First-principles data

Compound; Symmetry; System; Method; Remark; Distance from the P atom to its nearest neighbour, Hf (charge -3) [Å]
HfO2; Pca21; interstitial P; DD-RSH-CAM; the guest may have taken a host atom's site; 2.42